Computed values

Within PBEsol on HSE06 geometries, the model's only O atom bonded to two Al, one Ga and one Zn in the amorphous Al2O3 in a stack of Al2O3 on InGaZnO4 (both amorphous) (remark: atoms' shifts narrowly missed their lab check; one small model of the interface) is found to have an initial-state ΔEB(O 1s) relative to the mean EB inside amorphous Al2O3 of 0.83 eV.

Within HSE06 (relaxed in HSE06) + transition-state theory with r2SCAN prefactors, a-In-Ga-Zn-O (In:Ga:Zn = 1:2:1) containing an H_i defect (171-atom sample no. 8) (remark: a learned potential made the glass; the activation energy is too high, to judge by measurements) is found to have a diffusion activation energy of the defect (charge state +1, 100–400 °C) of 1.44 eV and a lg(D0 / cm² s⁻¹), charge state +1, Arrhenius fit over 100–400 °C of -1.2.

F adatom on F-precovered (16.9 per nm²), Si-terminated tetragonal MoSi2(112) (1.24 nm² cell) was studied in rev-vdW-DF2 (remark: the surface itself rearranges; the layer has a lower arrangement that the search missed; may include a further rebuilding of the surface), where its net Bader charge of the adsorbate equals -0.83 e, its adsorption-induced work function shift Δφ equals 0.19 eV and its maximum harmonic vibrational wavenumber of the adsorbate equals 688 1/cm.

Within r2SCAN with HSE06 band edges + a hydrogenic model with r2SCAN's band mass, an Ir substitutional on Zn (Ir_{Zn}) in zinc orthostannate (Zn2SnO4) (No. 91) (on the 4a site with 6 O neighbours at a mean 2.13 Å, in the growth that favours it most, with chemical potentials relative to the elements of 0 eV for Ir and -1.86 eV for Zn) (remark: not checked against measurements) is found to have an E_form at the VBM (q = 0) of 1.56 eV.